First-principles data

According to r²SCAN, CoZn$_3$ [I4/mmm, #139] has a K$_0$ of 131 GPa.

According to AMSET (on r2SCAN's bands), BiSbSe$_3$ [Pnma, #62] has an electron drift mobility in the PV cell of 43.9 cm²/Vs and a μ$_h$ in the photovoltaic cell of 8.0 cm²/Vs.

At the the RPA on a reaction (on r2SCAN's orbitals) level, alpha-LiAlH$_4$ shows a RPA H$_2$ release energy of 0.20 eV per molecule.

At the r²SCAN level, KCu2Sb2 [C2/m] shows a volumetric mass density of 5.94 g cm⁻³, a formation energy with respect to competing phases of 13 meV/atom, a cohesive energy per atom of 2.97 eV/atom and a total DOS at the Fermi energy of 0.26 per eV per atom.

At the r2SCAN+rVV10 level, Cs4InI5 [P4] shows a weight loss as iodine in the first decomposition step of 9.9 %.

According to r²SCAN, a (10$\bar{1}$4) slab of BaAl$_2$O(BO$_3$)$_2$ [R32, #155] has a specific surface energy of 0.84 J m-2.

At the r²SCAN level, a (110) slab of Ti$_2$CoNi [P4/mmm, #123] shows a WF of 4.08 eV.

At the HSE06 level, Ba$_3$WN$_4$ [Pbca, #61] shows a calculated VBM–CBM gap of 2.93 eV.

At the r2SCAN+rVV10 level, SrCaMgP$_2$ [Cmc2$_1$, #36] shows a magnetic moment per atom of 0.00 μ_B/atom.

According to r2SCAN+rVV10, the (10-11) surface of YV6Sn6 [P6/mmm] has a WF of 4.48 eV.

At the r²SCAN level, orthorhombic RhSi shows a volumetric mass density of 7.96 g cm⁻³, a formation energy with respect to competing phases of -49 meV/atom, a cohesive energy per atom of 5.89 eV/atom and a total DOS at the Fermi energy of 0.27 per eV per atom. Measurements on it find a density of 8.071 g/cm³ (MnP type, X-ray density).

According to AFQMC on cohesion (with the RPA's size correction), anti-K2NiF4-type Ca$_4$As$_2$O has an AFQMC cohesive energy of 4.145 eV/atom and a correlation share of E$_{coh}$ of 36 %.

According to r²SCAN, PbSnO4 [I-4] has a volumetric mass density of 5.10 g cm⁻³, a formation energy with respect to competing phases of 433 meV/atom and a cohesive energy per atom of 3.89 eV/atom.

At the r²SCAN level, MgMo3S4 [P1] shows a magnetic moment per atom of 0.00 μ_B/atom.

According to HSE06, V$_3$O$_5$ [P2/c, #13] has an E$_f$ of -2.72 eV/atom. Experiment gives V3O5 (P2/c) a formation enthalpy of -1933 kJ/mol (298 K).

At the r2SCAN+U level, Li$_2$CrO$_3$ [C2/c, #15] shows a calculated E$_g$^dir of 1.93 eV.

At the r²SCAN level, Hf$_5$Ge$_3$ [P6$_3$/mcm, #193] shows an E$_f$ of -0.75 eV/atom.

According to r²SCAN, Ca$_2$ZnO$_3$ [Cmc2$_1$, #36] has an E$_f$ of -2.60 eV/atom.

According to HSE06, Cu$_6$Hg$_3$As$_4$S$_{12}$ [R3, #146] has a calculated VBM–CBM gap of 1.30 eV.

According to r²SCAN, a (10$\bar{1}$3) slab of Pr$_5$Co$_{19}$B$_6$ [P6/mmm, #191] has a specific surface energy of 1.89 J m-2.

According to r²SCAN, Zr$_4$IrGa [I422, #97] has a K$_0$ of 131 GPa.

At the PBEsol+DMFT at 600 K with a fixed double counting, paramagnetic level, CoAl5 [I4/mcm] shows an energy gap from paramagnetic DMFT of 0.0 eV, a mass renormalisation factor within DMFT of 1.07, a Sommerfeld coefficient γ per formula unit from DMFT of 4.4 mJ/(mol K²), a largest instantaneous local magnetic moment along one axis from DMFT of 1.32 μ_B and a maximum persistent local magnetic moment along one axis in the paramagnetic state (DMFT) of 0.05 μ_B.

According to r²SCAN, La5Sb4S [R-3m] has a K$_0$ of 59 GPa.

At the r²SCAN level, a (01$\bar{1}$2) slab of PbZnF$_6$ [R$\bar{3}$, #148] shows a specific surface energy of 0.37 J m-2.

According to r²SCAN, NaBaAlH$_6$ [F$\bar{4}$3m, #216] has an E$_f$ of -0.41 eV/atom.

According to GGA-PBEsol, TiGe [Pnma, #62] has an E$_f$ of -0.67 eV/atom.

At the HSE06 fit to orders, Monte Carlo level, ErCrO$_3$ [Pnma, #62] (transition: Néel) shows a Néel temperature from HSE06 energy mapping of 64 K. As measured, it has a Néel temperature of 133 K (perovskite).

According to r²SCAN, the (0001) surface of Rh2O3 [R-3c] has a specific surface energy of 1.60 J m-2.

According to r²SCAN, CaMg$_9$Al$_3$ [C2/m, #12] has a rigidity modulus of 27 GPa and a Young modulus of 68 GPa.

At the derived from the RPA on the spins' coupling (on r2SCAN+U's orbitals) level, Ca$_2$MnF$_6$ [P$\bar{3}$m1, #164] (remark: too small to rank the orders) shows an E$_{FM}$ − E$_{AFM}$ for the lowest antiparallel configuration (RPA) of 3.6 meV per magnetic atom.

At the r2SCAN+rVV10 level, Ba(C$_6$H$_4$O$_2$N)(NO$_3$) [P$\bar{1}$, #2] shows a magnetic moment per atom of 0.00 μ_B/atom.

According to r²SCAN, CaNdNiO4 [I4mm] has an E$_f$ of -2.64 eV/atom.